Compound & Space group & Theory & Result & lab value \\
\hline
calcium uranium nitride (Ca$_{4}$UN$_{4}$) & C2/m, #12 & r²SCAN & abs(m$_{spin}$) on U (SOC) 0.83 Bohr magnetons & - \\
intermetallic Ru$_{2}$ZrIn & Fm-3m, #225 & r²SCAN & bulk modulus B$_{0}$ 190 GPa & - \\
intermetallic TiNbCrMn & F-43m, #216 & r²SCAN & DOS(E$_{F}$) 0.94 per eV per atom & - \\
MnNiP & P21/m & r²SCAN & V/N 12 Å3/atom & - \\
intermetallic ScWMn & Imma, #74 & r²SCAN & principal EFG component V$_{zz}$ at the Mn site -3.93 ×10²¹ V/m²; quadrupole asymmetry parameter for manganese 0.11; magnitude of the Mn quadrupole coupling constant 31.4 MHz; highest Mn NQR frequency 9.39 MHz & - \\
intermetallic Ti$_{3}$V$_{3}$Sn$_{2}$ & Pmm2, #25 & r²SCAN & computed band gap with SOC 0.00 eV & - \\
rubidium potassium thallium bromide (Rb$_{4}$KTl$_{3}$Br$_{8}$) & R-3m, #166 & r2SCAN+rVV10 & formation enthalpy -1.6 eV atom⁻¹ & - \\
RbCaBrCl$_{2}$ & P4mm, #99 & r2SCAN+rVV10 & Ca–Cl nearest-neighbor distance 2.67 Å; Ca–Br nearest-neighbor distance 2.82 Å; Rb–Cl nearest-neighbor distance 3.58 Å & - \\
DyHBr$_{2}$ & R3m, #160 & r2SCAN+rVV10 & Dy–H nearest-neighbor distance 2.19 Å; Dy–Br nearest-neighbor distance 2.91 Å & - \\
Na$_{2}$CaI$_{2}$Br$_{2}$ & C2/m, #12 & r2SCAN+rVV10 & formation enthalpy -1.8 eV atom⁻¹ & - \\
C6H3N3O2S & P21/c & r2SCAN+rVV10 & principal EFG component V$_{zz}$ at the S site 19.5 ×10²¹ V/m²; quadrupole asymmetry parameter for sulfur 0.07; magnitude of the S quadrupole coupling constant 32.7 MHz; highest S NQR frequency 16.4 MHz & - \\
BaTeO$_{4}$ & P2$_{1}$/c, #14 & r²SCAN & Ba 5p orbital occupancy per atom 5.9; mean energy of the filled barium 5p states measured from the valence band edge -10.09 eV; Te 5s orbital occupancy per atom 0.7; mean energy of the filled tellurium 5s states measured from the valence band edge -9.33 eV; Te 5p orbital occupancy per atom 1.3; mean energy of the filled tellurium 5p states measured from the valence band edge -5.09 eV & - \\
Rb$_{4}$RhSbBr$_{12}$ & P4/mmm, #123 & r2SCAN+rVV10 & on-site magnetic moment m_Rh 0.08 Bohr magnetons & - \\
gold iridium telluride (AuIrTe$_{2}$) & R-3m, #166 & r2SCAN+rVV10 & Au 5d orbital occupancy per atom 9.7; mean energy of the filled gold 5d states measured from the valence band edge -3.69 eV; Ir 5d orbital occupancy per atom 8.0; mean energy of the filled iridium 5d states measured from the valence band edge -3.04 eV; Te 5s orbital occupancy per atom 1.8; mean energy of the filled tellurium 5s states measured from the valence band edge -12.26 eV & - \\
indium tin telluride (In$_{2}$SnTe$_{4}$) & I-4, #82 & r2SCAN+rVV10 shifted to the HSE06 gap & n(0) 3.63; high-frequency dielectric constant 13.2; 589 nm refractive index 3.27; optical anisotropy Δn in the long-wavelength limit 0.636; optical birefringence at 589 nm 0.265; direct absorption edge (α = 1 μm⁻¹) 1.30 eV & - \\
intermetallic Ca$_{2}$ZnSn$_{2}$ & C2/m, #12 & r²SCAN & formation enthalpy -0.6 eV atom⁻¹ & - \\
intermetallic La$_{8}$Pd$_{5}$Pt & I-4, #82 & r²SCAN & La–Pt nearest-neighbor distance 2.90 Å; La–Pd nearest-neighbor distance 2.92 Å & - \\
SrPtAu2In & Imm2 & r²SCAN & absorption cross section per unit volume of a small sphere in water from 400 to 700 nm 25 μm²/μm³; absorption cross section per unit volume of a small sphere in water from 700 to 1350 nm 6.3 μm²/μm³ & - \\
intermetallic SrLa$_{2}$Ag$_{3}$ & P4/mmm, #123 & r²SCAN & bare intraband plasma frequency ħω_p 4.27 eV; minimum principal-axis bare plasma energy ħω_p,min 3.47 eV; lowest plasmon energy 10.55 eV; plasmonic quality factor −ε$_{1}$/ε$_{2}$ at 633 nm 0.34; solar absorptance of an opaque sample 42 %; daylight transmission at 10 nm thickness 43 % & - \\
NaTa(AsO$_{4}$)$_{2}$ & C2/m, #12 & r²SCAN & formation enthalpy -1.9 eV atom⁻¹ & - \\
intermetallic Hf$_{8}$Ni$_{3}$Ag & P4/mmm, #123 & r²SCAN & net magnetization 0.0 Bohr magnetons per atom & - \\
ordered Hf$_{0.5}$Ti$_{0.5}$O$_{2}$ & P1, #1 & HSE & computed E$_{g}$ 4.6 eV & Hf0.5Ti0.5O2 (orthorhombic, Pbcn): optical gap = 3.42 eV (film, as deposited, indirect allowed transition, XPS Hf:Ti 0.48:0.52, optical absorption) \\
C6H16F2N2O6SU & P-1, No. 2 & r2SCAN+rVV10 & modulus of rigidity (G) 11.0 GPa; E 29.3 GPa; Poisson's ratio 0.33; mass per unit volume 2.82 g/cm3; bulk modulus (K) 27.7 GPa; universal anisotropy 1.8 & - \\
P$_{15}$H & P-1, #2 & r2SCAN+rVV10 & average Bader charge of P 0.03 e; average Bader charge of H -0.46 e & - \\
barium lanthanum rhenium nitride (BaLaReN$_{4}$) & P2$_{1}$/m, #11 & r2SCAN shifted to the HSE06 gap & direct absorption edge (α = 1 μm⁻¹) 3.38 eV; computed optical absorption onset relative to E$_{g}$ 0.12 eV; direct absorption edge (α = 10 μm⁻¹) 3.84 eV; direct optical absorption coefficient α at λ = 589 nm 0.00 per μm; ideal PCE at 0.5 μm absorber thickness (direct transitions only) 1.9 % & - \\
scandium nickel phosphide (ScNiP$_{2}$) & P4/nmm, #129 & r²SCAN & principal EFG component V$_{zz}$ at the Sc site -0.51 ×10²¹ V/m²; quadrupole asymmetry parameter for scandium 0.00; magnitude of the Sc quadrupole coupling constant 2.73 MHz; highest Sc NQR frequency 0.586 MHz; principal EFG component V$_{zz}$ at the Ni site 3.43 ×10²¹ V/m²; quadrupole asymmetry parameter for nickel 0.00 & - \\
KMn(CO$_{3}$)F & P-6c2, #188 & HSE & largest sphere-integrated Mn moment magnitude 4.22 Bohr magnetons & - \\
intermetallic Mn$_{24}$Al$_{5}$ & I-43m, #217 & r²SCAN & mean Bader basin volume V$_{Bader}$ of Mn 14.0 Å³; mean Bader basin volume V$_{Bader}$ of Al 11.4 Å³ & - \\
Al4AuIrY2 & Amm2 & r²SCAN & hyperbolic bandwidth 0.00 eV; interband ε$_{2}$ averaged over 800–2500 nm 24 & - \\
molybdenum manganese phosphide (MoMn$_{2}$P) & Cmcm, #63 & r²SCAN & net magnetization 0.0 Bohr magnetons per atom & - \\
C32H26Mn2N4O10 & P-1 & r2SCAN+rVV10 & second-order elastic constant C$_{11}$ 23.9 GPa; second-order elastic constant C$_{12}$ 18.1 GPa; second-order elastic constant C$_{13}$ 15.0 GPa; second-order elastic constant C$_{22}$ 28.0 GPa; second-order elastic constant C$_{23}$ 21.7 GPa; second-order elastic constant C$_{33}$ 32.1 GPa & - \\
intermetallic Ti$_{5}$Ag & Cmmm, #65 & r²SCAN & product of resistivity and electron mean free path along the least favourable axis 32.4 ×10⁻¹⁶ Ω m² & - \\